We ran r²SCAN on the (201) surface plane of tetragonal Th2Cu2Sn (space group P4/mbm, tetragonal) and found that its surface energy is 1.17 J/m².
Measurements on V (bcc, Im-3m) find a mean surface energy of 2.5 J/m². We ran r²SCAN on the (211) surface plane of cubic vanadium (space group Pm-3n, cubic) and found that its surface energy is 2.74 J/m².
When the (331) surface plane of cubic CsGaO2 (space group Fd-3m, cubic) is calculated with r²SCAN (remark: perhaps lowered by a distortion), the surface energy is 0.79 J/m².
We ran r2SCAN+rVV10 on the (20-1) surface of Na2Pb3S4 (space group C2/m) and found that its surface energy is 0.33 J/m².